First-principles data

1. MoSi2 (#139), rhenium atom occupying a molybdenum lattice site (ReMo): r2SCAN (remark: not checked against measurements) defect formation energy relative to the lowest-energy Re site at the Mo-rich limit where a native defect becomes spontaneous 0.00 eV, defect formation energy relative to the lowest-energy Re site at the Si-rich limit where a native defect becomes spontaneous 0.00 eV, formation energy above that of the most favorable Re site, for chemical potentials at the middle of their allowed range 0.00 eV
2. CoSi2 (#225), rhenium atom occupying a silicon lattice site (ReSi): RPBE (remark: not checked against measurements) defect formation energy relative to the lowest-energy Re site at the Co-rich limit where a native defect becomes spontaneous 0.00 eV, defect formation energy relative to the lowest-energy Re site at the Si-rich limit where a native defect becomes spontaneous 0.41 eV, formation energy above that of the most favorable Re site, for chemical potentials at the middle of their allowed range 0.18 eV
3. CuAl2 (#140), rhenium atom occupying a copper lattice site (ReCu): r2SCAN (remark: not checked against measurements) defect formation energy relative to the lowest-energy Re site at the Cu-rich limit where a native defect becomes spontaneous 0.11 eV, defect formation energy relative to the lowest-energy Re site at the Al-rich limit where a native defect becomes spontaneous 0.00 eV, formation energy above that of the most favorable Re site, for chemical potentials at the middle of their allowed range 0.00 eV